{"compound": "orthorhombic tridymite (SiO2)", "space_group": "C2221", "system": "(110) surface, 13.1 Å film", "method": "PBEsol", "E_surf [J/m2]": 1.86, "lab value": "SiO2 (amorphous): mean surface energy = 0.26 J/m² (296 K, total surface energy (enthalpy), heat of solution)"}
{"compound": "SiGeO4(100) surface", "space_group": "#4", "system": "4.3 Å slab", "method": "rigid-ion Morse (force field)", "E_surf [J/m2]": 1.13}
{"compound": "ZrNbC2(11-20) surface", "space_group": "#166", "system": "9.7 Å slab", "method": "SevenNet-l3i5 (machine-learned potential)", "E_surf [J/m2]": 2.56}
{"compound": "LuAP(11-20) surface", "space_group": "#161", "system": "7.9 Å slab", "method": "MACE-MPA-0 (machine-learned potential)", "E_surf [J/m2]": 1.22}